Simulation summary

| formula | symmetry | system | theory | remark | magnetic moment per atom [μ_B/atom] |
|---|---|---|---|---|---|
| tetragonal PdNi2Ga | #123 | - | HSE | doubtful: it relaxed to a cell whose proportions differ from the given one's by over 8% | 0.3 |
| triclinic CuGeF6 | #2 | (001) plane strained biaxially by -1.5% | PBEsol+SOC | - | 0.1 |